Calculated properties

Q: What does DFT-PBEsol give for Fe3SiO (Cmcm)?
A: The formation enthalpy is -0.4 eV/atom.

Task: estimate the DFT-PBEsol result for rhombohedral Cu2Pb3SSe4 (R3m).
Answer: formation enthalpy -0.3 eV/atom

Task: estimate the rev-vdW-DF2 result for rhombohedral Hf3Ru4Al intermetallic (R-3m) (remark: doubtful: it includes the strain energy of another functional's geometry).
Answer: formation enthalpy -0.8 eV/atom

Task: estimate the TM result for rhombohedral Hg3Pb2S4Se (R3m) (remark: doubtful: it includes the strain energy of another functional's geometry).
Answer: formation enthalpy -0.2 eV/atom

Task: estimate the BEEF-vdW result for Au2CoSn (F-43m).
Answer: formation enthalpy 0.2 eV/atom

Task: estimate the MS-B86bl result for Y2AsSb (P4/mmm).
Answer: formation enthalpy -1.4 eV/atom

Q: What does optB88-vdW give for BiO2 (P42/mnm) (started as rutile)?
A: The formation enthalpy is -1.1 eV/atom.

Q: What does TM give for tetragonal VMn2Ge (vanadium manganese germanide) (P4/mmm)?
A: The formation enthalpy is -0.3 eV/atom.

Q: What does optB88-vdW give for tetragonal CoPtNi2Ag4 intermetallic (I4mm) (remark: doubtful: it includes the strain energy of another functional's geometry)?
A: The formation enthalpy is 0.3 eV/atom.

Q: What does DFT-PBEsol give for orthorhombic Ta2Nb3Pd intermetallic (Cmmm)?
A: The formation enthalpy is -0.1 eV/atom.

Q: What does DFT-r2SCAN give for monoclinic SnCd2GeP3As (Pc)?
A: The formation enthalpy is -0.1 eV/atom.

Task: estimate the DFT-PBEsol result for rhombohedral Au4SrAs2 (gold strontium arsenide) (R-3m).
Answer: formation enthalpy -0.3 eV/atom

Task: estimate the DFT-PBEsol result for Pd7In (I4/mmm).
Answer: formation enthalpy -0.2 eV/atom

Q: What does DFT-HSE06 give for orthorhombic Ni4AgCu intermetallic (Amm2) (remark: doubtful)?
A: The formation enthalpy is 0.0 eV/atom.

Q: What does SevenNet-l3i5 (machine-learned potential) give for tetragonal PdNiSb4 (palladium nickel antimonide) (P4/mmm)?
A: The formation enthalpy is -0.2 eV/atom.

Q: What does PET-OMat-S (machine-learned potential) give for cubic Fe3Sn intermetallic (Pm-3n)?
A: The formation enthalpy is 0.1 eV/atom.